Zr2CSn MAX phase (P63/mmc) was studied in revPBE, where its DOS near EF (about ±0.2 eV) equals 0.407 states/eV per atom.
Within DFT-PBEsol, As4CsLaNi4 (C2/m) is found to have a DOS near EF (about ±0.2 eV) of 0.672 states/eV per atom.
Within DFT (LDA), GeReS2Se2 (P3m1) (in the PdReS2Se2 lattice) is found to have a DOS near EF (about ±0.2 eV) of 0.654 states/eV per atom, a spin polarization ratio near the Fermi energy of 26.51 % and a highest spin moment of any atom of 0.454 Bohr magnetons.
Within DFT-PBE, CuO (P42/mmc) (+3% (001) biaxial strain, out-of-plane dimension fixed) is found to have a DOS near EF (about ±0.2 eV) of 0.556 states/eV per atom, an avg. Fermi velocity vF of 2.984 10⁵ m/s and an E_strain of 12.13 meV atom⁻¹.